Computed values

An In atom (neighbours O at 2.01, 2.10, 2.18, 2.22 and 2.22 Å; nearest metal Zn at 2.99 Å; 5.12 Å from the defect) at an O vacancy (charge +1; the missing O was bonded to 3 In; nearest metals In at 2.3 Å, In at 2.4 Å, In at 2.8 Å, In at 3.0 Å and In at 3.2 Å) in amorphous oxide of In and Zn in the atomic ratio 5:1 was studied in HSE06 on r2SCAN geometries (remark: not checked against measurements; a learned potential made the glass; it may ionize in a larger cell; this method's Ga and In couplings were 30 to 70% too small in two measured radicals; the isotropic part lacks core polarization; this form is never the stable one in HSE06), where its isotropic ¹¹⁵In hyperfine coupling equals 97.0 MHz, its principal ¹¹⁵In hyperfine value (smallest in size) equals 96.0 MHz, its principal ¹¹⁵In hyperfine value (middle in size) equals 96.0 MHz and its principal ¹¹⁵In hyperfine value (largest in size) equals 100 MHz.
Within DFT (r2SCAN), an In atom (neighbours O at 2.12, 2.14, 2.18, 2.21, 2.26 and 2.57 Å; nearest metal Ga at 3.22 Å; 5.01 Å from the defect) at an O vacancy holding one H (charge 0; as H on metal; the missing O was bonded to 2 In and 1 Ga; nearest metals In at 1.8 Å, Ga at 1.9 Å, In at 2.4 Å, Ga at 3.2 Å and Ga at 3.3 Å) in amorphous oxide of In and Ga in the atomic ratio 1:2 (remark: not checked against measurements; a learned potential made the glass; it may ionize in a larger cell; this method's Ga and In couplings were 30 to 70% too small in two measured radicals; the isotropic part lacks core polarization; this form is never the stable one in HSE06) is found to have an isotropic ¹¹⁵In hyperfine coupling of 97.2 MHz, a principal ¹¹⁵In hyperfine value (smallest in size) of 96.6 MHz, a principal ¹¹⁵In hyperfine value (middle in size) of 96.7 MHz and a principal ¹¹⁵In hyperfine value (largest in size) of 98.1 MHz.
An In atom (neighbours O at 2.05, 2.13, 2.14 and 2.17 Å; H at 1.85 and 2.41 Å; nearest metal Zn at 3.17 Å; 1.85 Å from the defect) at an O vacancy holding two H (charge +1; as two H on metals; the missing O was bonded to 3 In and 1 Zn; nearest metals In at 2.2 Å, In at 2.2 Å, In at 2.5 Å, Zn at 2.6 Å and In at 3.3 Å) in amorphous oxide of In and Zn in the atomic ratio 2:1 was studied in HSE06 on r2SCAN geometries (remark: a learned potential made the glass; the structure isn't a minimum in HSE06; this method's Ga and In couplings were 30 to 70% too small in two measured radicals; the isotropic part lacks core polarization; this form is never the stable one in HSE06), where its isotropic ¹¹⁵In hyperfine coupling equals -114 MHz, its principal ¹¹⁵In hyperfine value (smallest in size) equals -109 MHz, its principal ¹¹⁵In hyperfine value (middle in size) equals -115 MHz and its principal ¹¹⁵In hyperfine value (largest in size) equals -118 MHz.
An In atom (neighbours O at 2.15, 2.17, 2.23 and 2.25 Å; nearest metal Ga at 2.96 Å; 3.87 Å from the defect) with the most spin in its sphere at an O vacancy holding one H (charge 0; as H on metal; the missing O was bonded to 2 In and 1 Ga; nearest metals Ga at 2.1 Å, Ga at 2.3 Å, In at 2.5 Å, In at 2.7 Å and In at 3.4 Å) in amorphous InGaZnO4 was studied in LAK on r2SCAN geometries (remark: not checked against measurements; a learned potential made the glass; it may ionize in a larger cell; the isotropic part lacks core polarization; this form is never the stable one in HSE06), where its isotropic ¹¹⁵In hyperfine coupling equals 6812 MHz, its principal ¹¹⁵In hyperfine value (smallest in size) equals 6752 MHz, its principal ¹¹⁵In hyperfine value (middle in size) equals 6757 MHz and its principal ¹¹⁵In hyperfine value (largest in size) equals 6925 MHz.
An In atom (neighbours O at 2.09, 2.10, 2.16, 2.19 and 2.23 Å; nearest metal In at 3.12 Å; 4.32 Å from the defect) at an O vacancy (charge +1; the missing O was bonded to 3 In; nearest metals In at 1.8 Å, In at 2.1 Å, In at 2.3 Å, In at 3.1 Å and Ga at 3.3 Å) in amorphous 2:1:1 indium-gallium-zinc oxide was studied in HSE06 on r2SCAN geometries (remark: not checked against measurements; a learned potential made the glass; it may ionize in a larger cell; this method's Ga and In couplings were 30 to 70% too small in two measured radicals; the isotropic part lacks core polarization; this form is never the stable one in HSE06), where its isotropic ¹¹⁵In hyperfine coupling equals 177 MHz, its principal ¹¹⁵In hyperfine value (smallest in size) equals 174 MHz, its principal ¹¹⁵In hyperfine value (middle in size) equals 175 MHz and its principal ¹¹⁵In hyperfine value (largest in size) equals 182 MHz.
An In atom (neighbours O at 2.11, 2.12, 2.13, 2.15 and 2.19 Å; nearest metal Zn at 2.89 Å; 3.03 Å from the defect) at an O vacancy holding two H (charge +1; as two H on metals; the missing O was bonded to 1 Ga and 2 Zn; nearest metals Ga at 1.9 Å, Zn at 2.0 Å, Zn at 2.2 Å, Zn at 3.2 Å and Ga at 3.3 Å) in amorphous 1:1:2 indium-gallium-zinc oxide was studied in HSE06 on r2SCAN geometries (remark: a learned potential made the glass; the structure isn't a minimum in HSE06; this method's Ga and In couplings were 30 to 70% too small in two measured radicals; the isotropic part lacks core polarization; this form is never the stable one in HSE06), where its isotropic ¹¹⁵In hyperfine coupling equals -30.6 MHz, its principal ¹¹⁵In hyperfine value (smallest in size) equals -29.5 MHz, its principal ¹¹⁵In hyperfine value (middle in size) equals -30.7 MHz and its principal ¹¹⁵In hyperfine value (largest in size) equals -31.7 MHz.
Within HSE06 on r2SCAN geometries, an In atom (neighbours O at 2.07, 2.11, 2.13, 2.17, 2.19 and 2.47 Å; nearest metal In at 3.23 Å; 5.08 Å from the defect) at an O vacancy holding one H (charge 0; as H on metal; the missing O was bonded to 3 In and 1 Zn; nearest metals In at 1.9 Å, Ga at 1.9 Å, In at 2.5 Å, In at 3.0 Å and Zn at 3.0 Å) in amorphous In-Ga-Zn oxide (In:Ga:Zn = 4:1:1) (remark: not checked against measurements; a learned potential made the glass; the structure isn't a minimum in HSE06; it may ionize in a larger cell; this method's Ga and In couplings were 30 to 70% too small in two measured radicals; the isotropic part lacks core polarization; this form is never the stable one in HSE06) is found to have an isotropic ¹¹⁵In hyperfine coupling of 32.0 MHz, a principal ¹¹⁵In hyperfine value (smallest in size) of 31.3 MHz, a principal ¹¹⁵In hyperfine value (middle in size) of 31.6 MHz and a principal ¹¹⁵In hyperfine value (largest in size) of 33.0 MHz.
Within LAK on r2SCAN geometries, an In atom (neighbours O at 2.04, 2.05, 2.15 and 2.15 Å; nearest metal In at 2.86 Å; 4.06 Å from the defect) at an O vacancy (charge +1; the missing O was bonded to 2 In and 2 Zn; nearest metals Zn at 2.1 Å, Zn at 2.2 Å, In at 2.3 Å, In at 2.6 Å and Zn at 3.3 Å) in amorphous oxide of In and Zn in the atomic ratio 1:2 (remark: not checked against measurements; a learned potential made the glass; it may ionize in a larger cell; the isotropic part lacks core polarization; this form is never the stable one in HSE06) is found to have an isotropic ¹¹⁵In hyperfine coupling of 1228 MHz, a principal ¹¹⁵In hyperfine value (smallest in size) of 1177 MHz, a principal ¹¹⁵In hyperfine value (middle in size) of 1186 MHz and a principal ¹¹⁵In hyperfine value (largest in size) of 1321 MHz.
An In atom (neighbours O at 2.05, 2.07, 2.14, 2.15 and 2.40 Å; nearest metal In at 3.35 Å; 4.3 Å from the defect) at an O vacancy (charge +1; the missing O was bonded to 2 Ga and 1 Zn; nearest metals Ga at 1.7 Å, Ga at 1.8 Å, Zn at 2.0 Å, Ga at 2.7 Å and Zn at 3.4 Å) in amorphous 1:3:2 indium-gallium-zinc oxide was studied in DFT (r2SCAN) (remark: not checked against measurements; a learned potential made the glass; this method's Ga and In couplings were 30 to 70% too small in two measured radicals; the isotropic part lacks core polarization; this form is never the stable one in HSE06), where its isotropic ¹¹⁵In hyperfine coupling equals 48.6 MHz, its principal ¹¹⁵In hyperfine value (smallest in size) equals 47.4 MHz, its principal ¹¹⁵In hyperfine value (middle in size) equals 47.7 MHz and its principal ¹¹⁵In hyperfine value (largest in size) equals 50.8 MHz.
An In atom (neighbours O at 2.07, 2.11, 2.12, 2.18 and 2.52 Å; nearest metal In at 3.10 Å; 2.43 Å from the defect) at an O vacancy (charge +1; the missing O was bonded to 4 In; nearest metals In at 2.1 Å, In at 2.3 Å, In at 2.4 Å, In at 2.4 Å and Zn at 3.3 Å) in amorphous oxide of In and Zn in the atomic ratio 1:1 was studied in DFT (r2SCAN) (remark: not checked against measurements; a learned potential made the glass; it may ionize in a larger cell; this method's Ga and In couplings were 30 to 70% too small in two measured radicals; the isotropic part lacks core polarization; this form is never the stable one in HSE06), where its isotropic ¹¹⁵In hyperfine coupling equals 230 MHz, its principal ¹¹⁵In hyperfine value (smallest in size) equals 226 MHz, its principal ¹¹⁵In hyperfine value (middle in size) equals 227 MHz and its principal ¹¹⁵In hyperfine value (largest in size) equals 237 MHz.
An In atom (neighbours O at 2.09, 2.09, 2.11, 2.19 and 2.24 Å; nearest metal Zn at 3.09 Å; 2.74 Å from the defect) at interstitial H (charge 0; as unbonded H; nearest metals Zn at 2.3 Å, Ga at 2.5 Å, Zn at 2.7 Å, Ga at 2.7 Å and In at 2.7 Å) in amorphous 1:2:1 indium-gallium-zinc oxide was studied in DFT (r2SCAN) (remark: a learned potential made the glass; this method's Ga and In couplings were 30 to 70% too small in two measured radicals; the isotropic part lacks core polarization; this form is never the stable one in HSE06), where its isotropic ¹¹⁵In hyperfine coupling equals -75.7 MHz, its principal ¹¹⁵In hyperfine value (smallest in size) equals -74.3 MHz, its principal ¹¹⁵In hyperfine value (middle in size) equals -75.8 MHz and its principal ¹¹⁵In hyperfine value (largest in size) equals -77.0 MHz.
An In atom (neighbours O at 2.08, 2.09, 2.11, 2.22 and 2.34 Å; nearest metal Ga at 3.13 Å; 2.48 Å from the defect) at an O vacancy (charge +1; the missing O was bonded to 3 In and 1 Zn; nearest metals Zn at 1.8 Å, In at 2.2 Å, In at 2.3 Å, In at 2.5 Å and In at 3.6 Å) in amorphous In-Ga-Zn oxide (In:Ga:Zn = 5:1:3) was studied in LAK on r2SCAN geometries (remark: not checked against measurements; a learned potential made the glass; it may ionize in a larger cell; the isotropic part lacks core polarization; this form is never the stable one in HSE06), where its isotropic ¹¹⁵In hyperfine coupling equals 83.0 MHz, its principal ¹¹⁵In hyperfine value (smallest in size) equals 81.0 MHz, its principal ¹¹⁵In hyperfine value (middle in size) equals 81.0 MHz and its principal ¹¹⁵In hyperfine value (largest in size) equals 88.0 MHz.
Within HSE06 on r2SCAN geometries, an In atom (neighbours O at 2.11, 2.12, 2.13, 2.16, 2.33 and 2.39 Å; nearest metal Zn at 3.03 Å; 4.4 Å from the defect) at an O vacancy (charge +1; the missing O was bonded to 2 In, 1 Ga and 1 Zn; nearest metals Ga at 1.8 Å, In at 2.0 Å, Zn at 2.4 Å, In at 2.7 Å and In at 3.6 Å) in amorphous 5:1:6 indium-gallium-zinc oxide (remark: not checked against measurements; a learned potential made the glass; this method's Ga and In couplings were 30 to 70% too small in two measured radicals; the isotropic part lacks core polarization; this form is never the stable one in HSE06) is found to have an isotropic ¹¹⁵In hyperfine coupling of 108 MHz, a principal ¹¹⁵In hyperfine value (smallest in size) of 103 MHz, a principal ¹¹⁵In hyperfine value (middle in size) of 103 MHz and a principal ¹¹⁵In hyperfine value (largest in size) of 117 MHz.
An In atom (neighbours O at 2.02, 2.06, 2.07 and 2.08 Å; nearest metal In at 3.14 Å; 3.05 Å from the defect) at an O vacancy holding one H (charge 0; as H on metal; the missing O was bonded to 3 In; nearest metals In at 2.1 Å, In at 2.1 Å, In at 3.1 Å, In at 3.7 Å and Ga at 3.7 Å) in amorphous In-Ga-Zn oxide (In:Ga:Zn = 10:1:1) was studied in DFT (r2SCAN) (remark: not checked against measurements; a learned potential made the glass; it may ionize in a larger cell; this method's Ga and In couplings were 30 to 70% too small in two measured radicals; the isotropic part lacks core polarization; this form is never the stable one in HSE06), where its isotropic ¹¹⁵In hyperfine coupling equals 382 MHz, its principal ¹¹⁵In hyperfine value (smallest in size) equals 375 MHz, its principal ¹¹⁵In hyperfine value (middle in size) equals 376 MHz and its principal ¹¹⁵In hyperfine value (largest in size) equals 396 MHz.
An In atom (neighbours O at 2.13, 2.17, 2.18, 2.18, 2.28 and 2.47 Å; nearest metal In at 3.09 Å; 4.49 Å from the defect) at an O vacancy (charge +1; the missing O was bonded to 2 In, 1 Ga and 1 Zn; nearest metals Ga at 1.8 Å, Zn at 1.9 Å, In at 2.7 Å, In at 2.7 Å and Zn at 3.3 Å) in amorphous 2:1:2 indium-gallium-zinc oxide was studied in HSE06 on r2SCAN geometries (remark: not checked against measurements; a learned potential made the glass; this method's Ga and In couplings were 30 to 70% too small in two measured radicals; the isotropic part lacks core polarization; this form is never the stable one in HSE06), where its isotropic ¹¹⁵In hyperfine coupling equals 65.8 MHz, its principal ¹¹⁵In hyperfine value (smallest in size) equals 64.2 MHz, its principal ¹¹⁵In hyperfine value (middle in size) equals 64.3 MHz and its principal ¹¹⁵In hyperfine value (largest in size) equals 68.9 MHz.
An In atom (neighbours O at 2.02, 2.09 and 2.16 Å; nearest metal In at 3.21 Å; 1.88 Å from the defect) with the most spin in its sphere at an O vacancy (charge +1; the missing O was bonded to 3 In; nearest metals In at 1.9 Å, In at 2.1 Å, In at 2.3 Å, In at 3.4 Å and In at 3.4 Å) in amorphous oxide of In and Ga in the atomic ratio 2:1 was studied in DFT (r2SCAN) (remark: not checked against measurements; a learned potential made the glass; this method's Ga and In couplings were 30 to 70% too small in two measured radicals; the isotropic part lacks core polarization; this form is never the stable one in HSE06), where its isotropic ¹¹⁵In hyperfine coupling equals 2916 MHz, its principal ¹¹⁵In hyperfine value (smallest in size) equals 2835 MHz, its principal ¹¹⁵In hyperfine value (middle in size) equals 2839 MHz and its principal ¹¹⁵In hyperfine value (largest in size) equals 3073 MHz.